Si dangling bond (backed by three C) with added NH2 near the interface of SiO2 on the polar faces of 4H-SiC, 0.8 Å deep in 4H-SiC, interface 1, Si-face (0001) 4H-SiC/SiO2 by r2SCAN (remark: one site in one model; shallow levels aren't counted; a lower structure may be missing; the passivant also bonds to other atoms) → stable charge across the gap of 4H-SiC 0.00 e